Simulation summary

La₃Rh₂ in R3̄, No. 148, Zr_La (4-fold site), 1 of 18 replaced by GGA-PBEsol => density of electronic states g(E) within roughly 0.4 eV on either side of the Fermi level 0.832 states/eV per atom
Cu₈In₃Sn in P3m1, No. 156 by WC => density of electronic states g(E) within roughly 0.4 eV on either side of the Fermi level 0.266 states/eV per atom
Y₃IrAl₃SnGe in P3, No. 143 by HISS+SOC => density of electronic states g(E) within roughly 0.4 eV on either side of the Fermi level 0.215 states/eV per atom
zirconium monosulfide (ZrS) in P4/nmm, No. 129, N_S, 1 of 16 replaced by r²SCAN => density of electronic states g(E) within roughly 0.4 eV on either side of the Fermi level 0.490 states/eV per atom
CaLa₂Cu₄Si₄ in Immm, No. 71, Cu_Si⁰ (3-fold site), calculated in a cell of 33 atoms by HSE => density of electronic states g(E) within roughly 0.4 eV on either side of the Fermi level 0.342 states/eV per atom
V6PtNi in Pm-3, neutral Ni-on-Pt antisite, 32-atom cell by r²SCAN => density of electronic states g(E) within roughly 0.4 eV on either side of the Fermi level 1.225 states/eV per atom
MnNi₃S₄ in P4̄3m, No. 215, Cr_Mn, 1 of 4 replaced by HSE => density of electronic states g(E) within roughly 0.4 eV on either side of the Fermi level 0.486 states/eV per atom
BaMg₆Sn₂ in P4/mmm, No. 123 by GGA-PBEsol => density of electronic states g(E) within roughly 0.4 eV on either side of the Fermi level 0.344 states/eV per atom
alpha-SnO in P4/nmm, Tl substituting for Sn, 25% Tl by OFR2 => density of electronic states g(E) within roughly 0.4 eV on either side of the Fermi level 0.170 states/eV per atom
ScPdCuSn in F4̄3m, No. 216 by OFR2 => density of electronic states g(E) within roughly 0.4 eV on either side of the Fermi level 0.361 states/eV per atom
HfIrCoIn in Imm2 by HSE => density of electronic states g(E) within roughly 0.4 eV on either side of the Fermi level 0.281 states/eV per atom, spin polarisation in the vicinity of the Fermi level 58.39 %, maximum local spin moment 1.662 Bohr magnetons
L12 AgCu₃ in Pm3̄m, No. 221 by r²SCAN => density of electronic states g(E) within roughly 0.4 eV on either side of the Fermi level 0.295 states/eV per atom
YNiSn in P31m, No. 157, Vac_Ni⁰ (next to 6 Sn and 3 Y), calculated in a cell of 27 atoms by DFT-LDA => density of electronic states g(E) within roughly 0.4 eV on either side of the Fermi level 0.542 states/eV per atom
Mg₂Sc₂Pd₅Pt₇ in I4̄2m, No. 121 by WC => density of electronic states g(E) within roughly 0.4 eV on either side of the Fermi level 0.800 states/eV per atom
Y₂Co₂Ga in P4/mbm, No. 127, Vac_Y⁰, calculated in a cell of 30 atoms by GGA-PBEsol (remark: doubtful: it relaxed to a cell whose proportions differ from the given one's by over 8%) => density of electronic states g(E) within roughly 0.4 eV on either side of the Fermi level 1.015 states/eV per atom, spin polarisation in the vicinity of the Fermi level -21.82 %, total magnetic moment per cell 5.628 Bohr magnetons, maximum local spin moment 0.806 Bohr magnetons
1T-niobium(IV) selenide in P3̄m1, No. 164, Pb_Nb, doped with 25% lead by rVV10 => density of electronic states g(E) within roughly 0.4 eV on either side of the Fermi level 0.430 states/eV per atom
CuAg₃Pb₂Te₆ in P1, No. 1 by GGA-PBEsol => density of electronic states g(E) within roughly 0.4 eV on either side of the Fermi level 0.498 states/eV per atom, Cu₂PbTe₃–Ag₂PbTe₃ mixing energy (Imm2 endmembers as reference) -0.031 meV/atom
Ni₄AuIn in F4̄3m, No. 216, Ni_In⁰, calculated in a cell of 24 atoms by HSE (remark: not the ground state; doubtful) => density of electronic states g(E) within roughly 0.4 eV on either side of the Fermi level 0.649 states/eV per atom
WIr2Pd in P-6m2, Pt substituting for Pd, under +0.75% of biaxial strain in the (0001) plane, 1 in 9 by GGA-PBEsol => density of electronic states g(E) within roughly 0.4 eV on either side of the Fermi level 0.760 states/eV per atom
Sc₂HfPd₉ in P4/mmm, No. 123 by MS1 => density of electronic states g(E) within roughly 0.4 eV on either side of the Fermi level 0.584 states/eV per atom
SnTiNb₂S₈ in C2, No. 5, Ag_Sn, 1 of 4 replaced by vdW-DF3-opt2 => density of electronic states g(E) within roughly 0.4 eV on either side of the Fermi level 0.354 states/eV per atom
TiAgCu4 in F-43m, neutral Ti vacancy, 24-atom cell by r²SCAN => density of electronic states g(E) within roughly 0.4 eV on either side of the Fermi level 0.582 states/eV per atom
Ga₃B₅N₇As in R3m, No. 160 by MS0 => density of electronic states g(E) within roughly 0.4 eV on either side of the Fermi level 0.064 states/eV per atom
TiFe₂Al₅ in I4/mmm, No. 139, Ga_Al (13-fold site), 1 of 20 replaced by HSE (remark: doubtful: the cells may differ in a second way, such as a distortion that only some of them made, so their differences needn't come from the stated change) => density of electronic states g(E) within roughly 0.4 eV on either side of the Fermi level 0.247 states/eV per atom, spin polarisation in the vicinity of the Fermi level -4.18 %, total magnetic moment per cell 18.8 Bohr magnetons, maximum local spin moment 2.845 Bohr magnetons
MgZr2As2 in P4/mbm, Ti substituting for Zr, 1 in 12 by GGA-PBEsol => density of electronic states g(E) within roughly 0.4 eV on either side of the Fermi level 0.567 states/eV per atom
ScTiIrNi in F-43m, Pt substituting for Ni, 1 in 8 by r²SCAN => density of electronic states g(E) within roughly 0.4 eV on either side of the Fermi level 0.832 states/eV per atom
La₂Rh₃Zn in R3̄m, No. 166, Vac_Rh⁰, calculated in a cell of 24 atoms by GGA-PBEsol => density of electronic states g(E) within roughly 0.4 eV on either side of the Fermi level 0.514 states/eV per atom
SmNi₂Si₂ in I4/mmm, No. 139 by GGA-PBEsol => density of electronic states g(E) within roughly 0.4 eV on either side of the Fermi level 2.084 states/eV per atom, spin polarisation in the vicinity of the Fermi level 64.24 %, maximum local spin moment 5.426 Bohr magnetons
TiTaCN in R3m, No. 160, O_C, 1 of 7 replaced by LAK => density of electronic states g(E) within roughly 0.4 eV on either side of the Fermi level 0.356 states/eV per atom
In₅S₇ in C2/m, No. 12, Vac_In⁰ (site 3 of 3), calculated in a cell of 36 atoms by r2SCAN+SOC => density of electronic states g(E) within roughly 0.4 eV on either side of the Fermi level 0.021 states/eV per atom
Sr2Ir2GaGe in P4mm by r²SCAN => density of electronic states g(E) within roughly 0.4 eV on either side of the Fermi level 0.452 states/eV per atom
NbPd₂Al in P4/mmm, No. 123, Nb_Al⁰, calculated in a cell of 32 atoms by HSE => density of electronic states g(E) within roughly 0.4 eV on either side of the Fermi level 0.559 states/eV per atom